Crystal	Space group	Case	Theory	Remark	Result	expt.
CoPt₃(1 1 0) slab	Pmmm	d_slab = 4.4 Å	vdW-DF	-	work function 5.31 eV	-
nickel tantalate (NiTa₂O₆)	P4₂/mnm	(0 0 1) surface, d_slab = 18.0 Å	PBEsol	-	electron affinity 5.94 eV	-
K₂MgH₃F	Immm	-	HSE06	-	formation energy -1.01 eV per atom	-
RhAg₈(1 1 0) slab	I4/mmm	d_slab = 12.0 Å	HSE06	-	work function 4.12 eV	-
FeCo₃Ni₈	P3̄1m	-	MEAM (force field)	-	bulk modulus 201 GPa	-
PdNiCu	I4mm	(110) surface, 9.4 Å film	PBEsol	-	magnetic moment 0.26 μB per atom	-
pyrochlore La₂Ir₂O₇	-	Cl on the O site (next to 4 La), on 1 of 28 sublattice sites	HSEsol	-	density of states within about 0.4 eV of the Fermi level 0.274 states/eV per atom	-
Co₇Ni	Fm3̄m	Ir on the Co site (next to 12 Co), dopant: Ir, 1.79%	r²SCAN	-	lattice constant a 7.024 Å; mean distance from the doped site to its 12 nearest neighbours 2.532 Å; change in volume per atom 0.716 %	-
HfNi4P2	P42/mnm	(001) surface, 7.1 Å film	PBEsol	-	work function 4.67 eV	-
CsHSe	P-1	neutral H interstitial, 36-atom cell	r²SCAN	-	net spin moment of the cell 1 μB; largest spin moment on one atom 0.576 μB	-
Cs2Lu2Bi2S	I4/mmm	neutral Lu vacancy, 35-atom cell, from the pure elements	PBEsol	-	formation energy 2.90 eV	-
Hf₂TiN(0 1 0) slab	Immm	d_slab = 10.2 Å	r²SCAN	-	density of states within about 0.2 eV of the Fermi level 0.639 states/eV per atom	-
Pb₆SeTe₅	Pmmm	neutral Pb-site vacancy (site 2 of 4), 24 atoms/cell	BEEF-vdW	-	calculated widest gap near the Fermi level 0.693 eV; calculated gap between filled and empty levels 0.000 eV	-
Mn₂GaGe(1 1 0) slab	I4mm	d_slab = 3.8 Å	r²SCAN	-	mean distance to the nearest neighbour 2.502 Å; distance between the film's outermost nuclei 3.008 Å; shortest distance between two atoms 2.421 Å	-
CrGe	P6/mmm	(10-10) surface, 5.7 Å film	r²SCAN	doubtful	work function 4.27 eV	-
Fe4Si5Ge3	C2	-	AM05	doubtful: it includes the strain energy of another functional's geometry	formation energy -0.15 eV per atom	-
K₂Sn₃Te₅	C2/m	-	HISS	-	calculated band gap 0.41 eV	-
bismuth (Bi)	P6₃/mmc	(112̄0) surface, d_slab = 10.7 Å	r²SCAN	-	calculated band gap 0.00 eV	Bi (phase not stated): band gap 0.8 eV (monolayer, planar honeycomb bonded to SiC(0001), topologically nontrivial gap)
Zr₃Ti₃GeSi₂	P31m	-	PBEsol+DMFT	-	largest lasting moment of a d shell in the paramagnet 0.141 μB; largest instantaneous moment of a d shell 1.633 μB	-
MgSc₂Pd₄Sn(112̄0) slab	R3̄m	d_slab = 6.8 Å	vdW-DF2	-	work function 4.33 eV	-
Ta₂Pt₂Se₅Te₃	P3m1	neutral antisite Se on the Te sublattice (site 2 of 3), 36 atoms/cell	rev-vdW-DF2	-	density of states within about 0.4 eV of the Fermi level 0.413 states/eV per atom	-
RuRh₃	Pm3̄m	-	HSE06	-	density of states within about 0.4 eV of the Fermi level 0.928 states/eV per atom	-
TiCoNi₄Al₄(0 1 0) slab	Cm	d_slab = 6.1 Å	PBEsol	-	surface energy 1.93 J/m²	-
Ba₂Au₂Sn(1 0 0) slab	Immm	d_slab = 9.5 Å	vdW-DF3-opt2	-	calculated band gap 0.00 eV	-
MgLa₂Pd₃As₄	P4̄m2	-	LDA	-	density of states within about 0.4 eV of the Fermi level 0.358 states/eV per atom	-
SrLiSn	P6̄m2	-	HSE06	-	calculated band gap 0.00 eV	-
La₆GaSb₂(101̄0) slab	P6̄2m	d_slab = 22.1 Å	HSE06	-	work function 2.88 eV	-
silicon monotelluride (SiTe)	-	Al on the Si site in a sheet, on 1 of 18 sublattice sites	HSE06	doubtful	work function 4.37 eV	-
Ta3Al	Cmcm	(001) surface, 7.0 Å film	HSE06	doubtful: it includes the strain energy of another functional's geometry	surface energy 2.61 J/m²	-
Ti₃NbPt₁₂	P4/mmm	neutral He in an interstitial position, 32 atoms/cell	r²SCAN	-	density of states within about 0.4 eV of the Fermi level 0.815 states/eV per atom	-
Hf₂Zr₂N₃(1 1 0) slab	C2/m	d_slab = 9.2 Å	HSE06	-	density of states within about 0.2 eV of the Fermi level 0.423 states/eV per atom	-
MgBiO₃	R3̄	-	MACE-MPA-0 (machine-learned potential)	-	volume 13.9 Å³ per atom	-